Simulation summary

According to RPA, on RPBE's structures, the MoTiB$_{2}$(001) surface (Amm2) has a RPA adsorption energy of CO of -3.36 eV.
At the RPA, on RPBE's structures level, the CuPdHf$_{4}$(010) surface (Cmmm) shows a RPA adsorption energy of CO of -2.70 eV.
At the RPA, on RPBE's structures level, the Rh$_{3}$Mg$_{2}$Ce(11-20) surface (P-3m1) shows a RPA adsorption energy of CO of -2.01 eV.
At the RPA, on RPBE's structures level, the (101) surface of L10 NiPt (P4/mmm) (sites: 2) shows a RPA adsorption energy of CO of -1.12 eV.
According to RPA, on RPBE's structures, the AlHf$_{3}$(001) surface (Cmcm) has a RPA adsorption energy of CO of -3.37 eV.
At the RPA, on RPBE's structures level, the (0001) surface of Pt3Sb4Se2 (P31m) (remark: relaxed again to a volume 9% larger than its try's) shows a RPA adsorption energy of CO of -0.07 eV.
According to RPA, on RPBE's structures, the (0001) surface of TbPt2Cu3 (P6/mmm) (sites: 2) has a RPA adsorption energy of CO of -1.18 eV.
According to RPA, on RPBE's structures, the (100) surface of rock-salt TiC (Fm-3m) has a RPA adsorption energy of CO of -0.67 eV.
At the RPA, on RPBE's structures level, the (101) surface of β1-NiZn (P4/mmm) shows a RPA adsorption energy of CO of -1.23 eV.
At the RPA, on RPBE's structures level, the (11-1) surface of TiNb2C2 (C2/c) shows a RPA adsorption energy of CO of -1.72 eV.
According to RPA, on RPBE's structures, the HgCu$_{2}$GeSeS$_{3}$(010) surface (Cm) (sites: 1) has a RPA adsorption energy of CO of -0.42 eV.
At the RPA, on RPBE's structures level, the Ti$_{5}$Sc$_{3}$N$_{8}$(01-12) surface (R-3m) shows a RPA adsorption energy of CO of -0.33 eV.
At the RPA, on RPBE's structures level, the ZrHfCN(10-14) surface (R3m) shows a RPA adsorption energy of CO of -0.43 eV.
According to RPA, on RPBE's structures, the (001) surface of V6SiC4 (Cmcm) has a RPA adsorption energy of CO of -1.82 eV.
At the the study of adsorption in the RPA (on RPBE's orbitals and r²SCAN's structures) level, the hexagonal perovskite Ta$_{4}$Ba$_{5}$O$_{15}$(0001) surface (sites: 1) shows a RPA adsorption energy of CO of -0.23 eV.
At the RPA, on RPBE's structures level, the (001) surface of Zr8N5 (P-4m2) shows a RPA adsorption energy of CO of -3.43 eV.
At the RPA, on RPBE's structures level, the Ga$_{2}$ZnZr(111) surface (P4/mmm) shows a RPA adsorption energy of CO of -1.10 eV.
At the RPA, on RPBE's structures level, the InK$_{3}$P$_{2}$(010) surface (Ibam) (sites: 1) (remark: relaxed again to a volume 8% larger than its try's) shows a RPA adsorption energy of CO of -0.08 eV.
According to RPA, on RPBE's structures, the Ti$_{3}$Al$_{5}$N$_{8}$(01-12) surface (R-3m) (sites: 2) has a RPA adsorption energy of CO of -0.34 eV.
According to RPA, on RPBE's structures, the Al$_{2}$ZnTi(111) surface (P4/mmm) has a RPA adsorption energy of CO of -1.21 eV.
At the RPA, on RPBE's structures level, a (100)-oriented surface of testibiopalladite (PdSbTe) shows a RPA adsorption energy of CO of -0.17 eV.
At the RPA, on RPBE's structures level, the (001) surface of Ho2CoC (Immm) shows a RPA adsorption energy of CO of -2.42 eV.
At the RPA, on RPBE's structures level, Tb2NiSi(001) surface (No. 38) shows a RPA adsorption energy of CO of -2.09 eV.
According to RPA, on RPBE's structures, the (111) surface of SmRh3B (Pm-3m) has a RPA adsorption energy of CO of -2.09 eV.
At the RPA, on RPBE's structures level, the Ni$_{2}$SbTe(10-10) surface (P-6m2) shows a RPA adsorption energy of CO of -0.83 eV.
According to RPA, on RPBE's structures, the GaCuPt$_{6}$(111) surface (Fm-3m) has a RPA adsorption energy of CO of -1.43 eV.
According to RPA, on RPBE's structures, the Ir$_{5}$Tb$_{2}$P$_{2}$(001) surface (P4/mmm) has a RPA adsorption energy of CO of -0.44 eV.
At the RPA, on RPBE's structures level, the ZnNiSb(111) surface (F-43m) shows a RPA adsorption energy of CO of -1.26 eV.
According to RPA, on RPBE's structures, the GaIrNb$_{6}$(100) surface (Pm-3) has a RPA adsorption energy of CO of -2.04 eV.
According to RPA, on RPBE's structures, the (0001) surface of Mo4GaAlC2 (P-6m2) has a RPA adsorption energy of CO of -1.82 eV.
According to RPA, on RPBE's structures, the Ga$_{2}$Ti$_{6}$C(001) surface (P4/mmm) has a RPA adsorption energy of CO of -3.67 eV.
According to RPA, on RPBE's structures, the (10-10) surface of CaRh6SiAs3 (P-6m2) has a RPA adsorption energy of CO of -1.95 eV.